Calculated properties

Formula  Space group  Theory  D(E) averaged from about 0.4 eV below to about 0.4 eV above EF [states/eV per atom]  Isotropic shear modulus μ (Hill approximation) [GPa]  Polycrystalline Young's modulus (Hill) [GPa]  Single-crystal elastic constant C11 [GPa]  Single-crystal elastic constant C12 [GPa]  Single-crystal elastic constant C13 [GPa]  experiment
hcp Ag  P63/mmc  GGA-PBEsol  0.278  35.64  97.10  167.1  102.4  80.86  Ag (fcc, Fm-3m): shear modulus = 28 GPa, Young's modulus = 75.8 GPa (average)